Simulation summary

| compound | space group | functional | remark | energy of mixing from TlIO3 and TlNbO3 in the R3m structure [meV/atom] |
|---|---|---|---|---|
| rhombohedral Tl2NbIO6 | R3m, no. 160 | HSE | doubtful: it includes the strain energy of another functional's geometry | 89.19 |